First-principles data

divanadium trisulfide (space group P6₃22) / r2SCAN meta-GGA / density ρ: 4.06 g/cm^3 / cohesive energy (E_coh): 4.85 eV/atom [lab value: V2S3 (phase not stated): density 4.72 g/cm³ (294 K)]
monoclinic Gd₄Al₂O₉ / HSE06 hybrid DFT / calculated band gap: 5.8 eV
Fe2Co4PdPt8Al (space group P4/mmm), (001) surface / r2SCAN meta-GGA / surface formation energy: 1.7 J m-2
Bi₃O₄I (space group P2/c) / r²SCAN+rVV10 / shear modulus: 24 GPa / modulus of elasticity: 60 GPa
HgCdZn₂Te₄ (space group I4̄) / r²SCAN+rVV10 / net magnetization: 0.0 μB per atom
Ba₂FeS₄ (space group P2₁/m) / HSE06 hybrid DFT / calculated band gap: 0.0 eV
CuUO₂Cl₄ (space group P1̄) / r2SCAN meta-GGA (remark: the magnetic order is undecided) / largest atomic magnetic moment: 0.63 μ_B / spontaneous magnetization: 0.06 T / energy of the lowest non-ferromagnetic order relative to the ferromagnetic state: 0.0 meV per magnetic atom
Ta₃Ni₇Sb₂ (space group P4̄m2) / r2SCAN meta-GGA / bulk elastic modulus: 78 GPa
Cu₆Zn₇Al₄Se₁₆ (space group I4̄3m) / HSE06 hybrid DFT / calculated band gap: 1.6 eV
HgZn₃S₄ (space group I4̄2m), P-on-S substitution (P_S) / the study of a defect (r²SCAN+rVV10, against HSE06's band edges, with one trapped carrier's self-interaction removed) / E_f(defect) at E_F = (E_V + E_C)/2 for the most favorable chemical potentials: 1.44 eV
NaCu₃S₂ (space group I4̄2d) / HSE06 hybrid DFT / calculated direct band gap: 2.13 eV
Zn₅In₂Sn₅N₁₂ (space group Cm), O-on-N substitution (O_N) / derived from HSE06, and from a hydrogen-like model (on r²SCAN+rVV10's band mass), and from the study of a defect (r²SCAN+rVV10, against HSE06's band edges) / formation energy of the ionized donor at the CBM: -1.24 eV
CsSc₃Th₂S₆ (space group R3̄m) / r2SCAN meta-GGA / density ρ: 5.66 g/cm^3 / cohesive energy (E_coh): 5.51 eV/atom / density of states at the Fermi level: 0.412 per eV per atom
Cu₅Zn₈ (space group I4̄3m), (110) surface / r2SCAN meta-GGA / E_ad (intact H₂O, r2SCAN): -0.40 eV
CuAu₃Sb₄P₈F₄₈ (space group P1) / HSE06+D3 / calculated band gap in the presence of spin-orbit coupling: 4.72 eV / density ρ: 3.71 g/cm^3 / E_hull (compound itself excluded from the hull): 142 meV/atom
perovskite barium hafnium sulfide / r²SCAN+rVV10 / net magnetization: 0.0 μB per atom
NdCoSi (space group I4₁md) / r²SCAN+rVV10 / ΔH_f: -0.5 eV/atom
Al8C3N4 (space group Cm), neutral N vacancy / r2SCAN meta-GGA / total magnetic moment change ΔM upon vacancy formation: 0.40 μ_B
GeSi3C4 (space group P-43m) / r²SCAN+rVV10 / net magnetization: 0.0 μB per atom
Sc₃AsSe₂ (space group Immm) / r2SCAN meta-GGA / mean atomic volume: 20 Å³ per atom
Hf₅TlB₈Bi (space group P3m1) / DFT (PBEsol) / net magnetization: 0.0 μB per atom
wurtzite magnesium telluride (space group P6₃mc), H at an interstitial site (Hᵢ) / r²SCAN+rVV10, against HSE06's band edges / distance of the deepest charge transition level from the closer band edge: 1.50 eV / donor ionization energy: 1.87 eV / acceptor ionisation energy (E_A − E_V): 1.50 eV / ΔE_form(H_i, q = +1) at the VBM: 0.57 eV
orthorhombic CaTiO3 (space group Pnma) / DFT (PBEsol) / net magnetization: 0.0 μB per atom
sodium indate (space group R3̄m), spin-unpolarized / r2SCAN meta-GGA / calculated band gap: 2.7 eV [lab value: NaInO2 (R-3m): band gap 3.9 eV (powder)]
TaV₂O₆ (space group P1) / r²SCAN+U / largest atomic magnetic moment: 1.46 μ_B / spontaneous magnetization: 0.00 T / energy of the lowest non-ferromagnetic order relative to the ferromagnetic state: -2 meV per magnetic atom
AgOsO₃ (space group F4̄3m) / r2SCAN meta-GGA / largest atomic magnetic moment: 1.00 μ_B / spontaneous magnetization: 0.00 T / unsigned degree of spin polarisation at E_F: 0.00 % / energy of the lowest non-ferromagnetic order relative to the ferromagnetic state: -114.1 meV per magnetic atom
NaBa₂SrCaB₃N₆ (space group C2/m), (010) surface / r2SCAN meta-GGA (remark: may be polar) / surface formation energy: 1.2 J m-2
BeAl₂SnN₄ (space group Pc), (010) surface / r2SCAN meta-GGA / ionization potential (IP): 5.8 eV
Ni3Bi2S2 (space group C2/m), (001) surface / PET-MAD, on structures that it relaxed and DFT didn't (remark: on (001), next to Ni) / dissociative adsorption barrier of gas-phase H₂ (MLIP, on MLIP-relaxed structures): 1.07 eV / transition-state energy E_TS for dissociative adsorption of H₂ (ML force field for both relaxation and energies): 1.07 eV / E_ads(dissociated H₂, adjacent fragments, MLIP//MLIP): 1.00 eV
CdZnSeS (space group Pna2₁) / r²SCAN+rVV10 / net magnetization: 0.0 μB per atom
SrCaAlTaO₆ (space group I4̄) / r2SCAN meta-GGA / mean atomic volume: 11 Å³ per atom
adelite CaMg(AsO₄)(OH) / HSE06 hybrid DFT / calculated direct band gap: 5.97 eV